HSE06 hybrid DFT gives ordered Mg0.5Hg0.5Se0.125S0.125Te0.75 (Cm) (remark: doubtful: it includes the strain energy of another functional's geometry) an enthalpy of mixing ΔH_mix from the P3m1 end members Mg2Hg2STe3 and Mg2Hg2SeTe3 of -0.097 meV atom⁻¹.